DFT results

compound & space group & system & functional & remark & result \\
\hline
gallium arsenide & - & $\mathrm{Sb_{Ga}}$ center, neutral defects at 1e20 cm⁻³ & r2SCAN + T-matrix and Boltzmann transport & this method missed its lab check; rough, as its electronic state depends on the k-points & average mass-only phonon-defect scattering rate at 0.5 THz 0.0064 ns⁻¹; average mass-only phonon-defect scattering rate at 1 THz 0.14 ns⁻¹; average mass-only phonon-defect scattering rate at 1.5 THz 1.6 ns⁻¹; average mass-only phonon-defect scattering rate at 2 THz 16 ns⁻¹; average mass-only phonon-defect scattering rate at 3 THz 11 ns⁻¹; average mass-only phonon-defect scattering rate at 4 THz 2.5 ns⁻¹ \\
wurtzite GaN & P63mc & Fe on Ga's site, charge +1, 4 unpaired electrons, no free-carrier scattering, 1e20 defects/cm³ & PBEsol (partly with r2SCAN force constants) + T-matrix and Boltzmann transport & the same calculation in r2SCAN missed its lab check on dopants that give free carriers; leaves out scattering by the defect's spin or reorientation; from a small supercell, whose images affect the defect strongly; sensitive to a small gap between the defect's levels & average mass-only phonon-defect scattering rate at 1 THz 0.0019 ns⁻¹; average mass-only phonon-defect scattering rate at 1.5 THz 0.0099 ns⁻¹; average mass-only phonon-defect scattering rate at 2 THz 0.033 ns⁻¹; average mass-only phonon-defect scattering rate at 3 THz 0.20 ns⁻¹; average mass-only phonon-defect scattering rate at 4 THz 1.0 ns⁻¹; average mass-only phonon-defect scattering rate at 6 THz 6.2 ns⁻¹ \\
BN & F-43m & P on B's site, charge +2, no free-carrier scattering, 1e20 defects/cm³ & r2SCAN + T-matrix and Boltzmann transport & this method missed its lab check on dopants that give free carriers & average mass-only phonon-defect scattering rate at 3 THz 0.062 ns⁻¹; average mass-only phonon-defect scattering rate at 4 THz 0.21 ns⁻¹; average mass-only phonon-defect scattering rate at 6 THz 1.4 ns⁻¹; average mass-only phonon-defect scattering rate at 8 THz 6.9 ns⁻¹; average mass-only phonon-defect scattering rate at 12 THz 110 ns⁻¹; average mass-only phonon-defect scattering rate at 16 THz 84 ns⁻¹ \\
alpha-gallium oxide & R-3c & $\mathrm{Ge_{Ga}}$ center, +1 charge state, 1 × 10²⁰ defects per cm³, excluding phonon scattering by free carriers & HSE06 (partly with r2SCAN force constants) + T-matrix and Boltzmann transport & the same calculation in r2SCAN missed its lab check on dopants that give free carriers & average mass-only phonon-defect scattering rate at 1.5 THz 0.00046 ns⁻¹; average mass-only phonon-defect scattering rate at 2 THz 0.0017 ns⁻¹; average mass-only phonon-defect scattering rate at 3 THz 0.013 ns⁻¹; average mass-only phonon-defect scattering rate at 4 THz 0.098 ns⁻¹; average mass-only phonon-defect scattering rate at 6 THz 0.16 ns⁻¹; average mass-only phonon-defect scattering rate at 8 THz 0.21 ns⁻¹ \\
silicon & - & $\mathrm{Cr_{Si}}$ center, 1×10^20 uncharged defects per cm³, each with 2 unpaired electrons & r2SCAN + T-matrix and Boltzmann transport & this method missed its lab check; leaves out scattering by the defect's spin or reorientation & average mass-only phonon-defect scattering rate at 1 THz 0.020 ns⁻¹; average mass-only phonon-defect scattering rate at 1.5 THz 0.11 ns⁻¹; average mass-only phonon-defect scattering rate at 2 THz 0.44 ns⁻¹; average mass-only phonon-defect scattering rate at 3 THz 5.3 ns⁻¹; average mass-only phonon-defect scattering rate at 4 THz 31 ns⁻¹; average mass-only phonon-defect scattering rate at 6 THz 20 ns⁻¹ \\
wurtzite AlN & P63mc & Co on Al's site, charge -1, 3 unpaired electrons, no free-carrier scattering, 1e20 defects/cm³ & PBEsol (partly with r2SCAN force constants) + T-matrix and Boltzmann transport & the same calculation in r2SCAN missed its lab check on dopants that give free carriers; leaves out scattering by the defect's spin or reorientation & average mass-only phonon-defect scattering rate at 2 THz 0.21 ns⁻¹; average mass-only phonon-defect scattering rate at 3 THz 1.3 ns⁻¹; average mass-only phonon-defect scattering rate at 4 THz 6.1 ns⁻¹; average mass-only phonon-defect scattering rate at 6 THz 88 ns⁻¹; average mass-only phonon-defect scattering rate at 8 THz 50 ns⁻¹; average mass-only phonon-defect scattering rate at 12 THz 40 ns⁻¹ \\
zinc telluride & - & $\mathrm{Cd_{Zn}}$ center, neutral defects at 1e20 cm⁻³ & r2SCAN + T-matrix and Boltzmann transport & this method missed its lab check; a lower structure may have been missed; this charge state may not be the stable one & average mass-only phonon-defect scattering rate at 0.5 THz 0.014 ns⁻¹; average mass-only phonon-defect scattering rate at 1 THz 0.51 ns⁻¹; average mass-only phonon-defect scattering rate at 1.5 THz 9.6 ns⁻¹; average mass-only phonon-defect scattering rate at 2 THz 7.1 ns⁻¹ \\
ZnInGaO4 & R3m & V on In's site, ordered model, charge +2, no free-carrier scattering, 1e20 defects/cm³ & HSE06 (partly with r2SCAN force constants) + T-matrix and Boltzmann transport & the same calculation in r2SCAN missed its lab check on dopants that give free carriers; the change in the bonds probably reaches beyond the atoms calculated; the real, disordered material conducts heat much less well & average mass-only phonon-defect scattering rate at 0.5 THz 0.0044 ns⁻¹; average mass-only phonon-defect scattering rate at 1 THz 0.066 ns⁻¹; average mass-only phonon-defect scattering rate at 1.5 THz 0.34 ns⁻¹; average mass-only phonon-defect scattering rate at 2 THz 0.89 ns⁻¹; average mass-only phonon-defect scattering rate at 3 THz 11 ns⁻¹; average mass-only phonon-defect scattering rate at 4 THz 15 ns⁻¹ \\
4H-silicon carbide & P6$_{3}$mc & $\mathrm{Sc_{Si}}$ center, 4H, Si(k) site, q = -1, defect concentration 1×10²⁰ cm⁻³, free-carrier scattering neglected & PBEsol (partly with r2SCAN force constants) + T-matrix and Boltzmann transport & the same calculation in r2SCAN missed its lab check on dopants that give free carriers; from a small supercell, whose images affect the defect strongly & average mass-only phonon-defect scattering rate at 2 THz 0.031 ns⁻¹; average mass-only phonon-defect scattering rate at 3 THz 0.18 ns⁻¹; average mass-only phonon-defect scattering rate at 4 THz 0.67 ns⁻¹; average mass-only phonon-defect scattering rate at 6 THz 6.6 ns⁻¹; average mass-only phonon-defect scattering rate at 8 THz 43 ns⁻¹; average mass-only phonon-defect scattering rate at 12 THz 26 ns⁻¹ \\
indium phosphide & - & $\mathrm{Ag_{In}}$ center, -2 charge state, 1 × 10²⁰ defects per cm³, excluding phonon scattering by free carriers & PBEsol (partly with r2SCAN force constants) + T-matrix and Boltzmann transport & the same calculation in r2SCAN missed its lab check on dopants that give free carriers; the change in the bonds probably reaches beyond the atoms calculated & average mass-only phonon-defect scattering rate at 0.5 THz 0.00022 ns⁻¹; average mass-only phonon-defect scattering rate at 1 THz 0.0055 ns⁻¹; average mass-only phonon-defect scattering rate at 1.5 THz 0.080 ns⁻¹; average mass-only phonon-defect scattering rate at 2 THz 0.47 ns⁻¹; average mass-only phonon-defect scattering rate at 3 THz 0.067 ns⁻¹ \\
diamond (carbon) & - & $\mathrm{Se_{C}}$ center, +2 charge state, 1 × 10²⁰ defects per cm³, excluding phonon scattering by free carriers & PBEsol (partly with r2SCAN force constants) + T-matrix and Boltzmann transport & the same calculation in r2SCAN missed its lab check on dopants that give free carriers; from a small supercell, whose images affect the defect strongly & average mass-only phonon-defect scattering rate at 4 THz 2.0 ns⁻¹; average mass-only phonon-defect scattering rate at 6 THz 20 ns⁻¹; average mass-only phonon-defect scattering rate at 8 THz 240 ns⁻¹; average mass-only phonon-defect scattering rate at 12 THz 170 ns⁻¹; average mass-only phonon-defect scattering rate at 16 THz 68 ns⁻¹; average mass-only phonon-defect scattering rate at 24 THz 79 ns⁻¹ \\
germanium & - & $\mathrm{Cu_{Ge}}$ center, -3 charge state, 1 × 10²⁰ defects per cm³, excluding phonon scattering by free carriers & PBEsol (partly with r2SCAN force constants) + T-matrix and Boltzmann transport & the same calculation in r2SCAN missed its lab check on dopants that give free carriers; from a small supercell, whose images affect the defect strongly; the host's gap nearly or wholly closes in this functional; sensitive to a small gap between the defect's levels & average mass-only phonon-defect scattering rate at 0.5 THz 0.00022 ns⁻¹; average mass-only phonon-defect scattering rate at 1 THz 0.0041 ns⁻¹; average mass-only phonon-defect scattering rate at 1.5 THz 0.036 ns⁻¹; average mass-only phonon-defect scattering rate at 2 THz 0.29 ns⁻¹; average mass-only phonon-defect scattering rate at 3 THz 0.62 ns⁻¹; average mass-only phonon-defect scattering rate at 4 THz 0.14 ns⁻¹ \\
cubic boron arsenide & F-43m & $\mathrm{Fe_{B}}$ center, +1 charge state, 1 × 10²⁰ defects per cm³, excluding phonon scattering by free carriers & HSE06 (partly with r2SCAN force constants) + T-matrix and Boltzmann transport & the same calculation in r2SCAN missed its lab check on dopants that give free carriers; from a small supercell, whose images affect the defect strongly & average mass-only phonon-defect scattering rate at 1.5 THz 0.085 ns⁻¹; average mass-only phonon-defect scattering rate at 2 THz 0.30 ns⁻¹; average mass-only phonon-defect scattering rate at 3 THz 2.3 ns⁻¹; average mass-only phonon-defect scattering rate at 4 THz 16 ns⁻¹; average mass-only phonon-defect scattering rate at 6 THz 17 ns⁻¹; average mass-only phonon-defect scattering rate at 8 THz 7.3 ns⁻¹ \\
β-silicon nitride & - & $\mathrm{Sb_{Si}}$ center, 1E20 defects/cm3 of charge -1, Sb shifted off its lattice site (interstitial-like, adjacent vacancy), phonon scattering by carriers not included & r2SCAN + T-matrix and Boltzmann transport & this method missed its lab check on dopants that give free carriers; this method makes the pure crystal's conductivity far too high & average mass-only phonon-defect scattering rate at 2 THz 1.9 ns⁻¹; average mass-only phonon-defect scattering rate at 3 THz 19 ns⁻¹; average mass-only phonon-defect scattering rate at 4 THz 76 ns⁻¹; average mass-only phonon-defect scattering rate at 6 THz 190 ns⁻¹; average mass-only phonon-defect scattering rate at 8 THz 90 ns⁻¹; average mass-only phonon-defect scattering rate at 12 THz 66 ns⁻¹ \\
indium arsenide & - & $\mathrm{H_{As}}$ center, 1E20 defects/cm3 of charge +2, H shifted off its lattice site (interstitial-like, adjacent vacancy), phonon scattering by carriers not included & HSE06 (partly with r2SCAN force constants) + T-matrix and Boltzmann transport & the same calculation in r2SCAN missed its lab check on dopants that give free carriers & average mass-only phonon-defect scattering rate at 0.5 THz 0.022 ns⁻¹; average mass-only phonon-defect scattering rate at 1 THz 0.41 ns⁻¹; average mass-only phonon-defect scattering rate at 1.5 THz 3.8 ns⁻¹; average mass-only phonon-defect scattering rate at 2 THz 14 ns⁻¹ \\
zinc oxide & - & $\mathrm{Si_{Zn}}$ center, +2 charge state, 1 × 10²⁰ defects per cm³, excluding phonon scattering by free carriers & PBEsol (partly with r2SCAN force constants) + T-matrix and Boltzmann transport & the same calculation in r2SCAN missed its lab check on dopants that give free carriers & average mass-only phonon-defect scattering rate at 1.5 THz 0.28 ns⁻¹; average mass-only phonon-defect scattering rate at 2 THz 0.90 ns⁻¹; average mass-only phonon-defect scattering rate at 3 THz 8.9 ns⁻¹; average mass-only phonon-defect scattering rate at 4 THz 24 ns⁻¹ \\